Computed values

crystal & system & functional & remark & quadrupole coupling C_Q of ¹⁷O [MHz] \\
\hline
amorphous InGaZnO$_4$ & O atom (bonded to 2 In and 1 Ga; 2.75 Å from the defect) at interstitial H (charge +1; as a hydroxyl; nearest metals In at 2.6 Å, In at 2.6 Å, In at 2.8 Å, Ga at 3.3 Å and In at 3.3 Å) & LAK on r2SCAN geometries & such values missed their lab check; a learned potential made the glass; the sign means little, as η is near 1 & -3.42 \\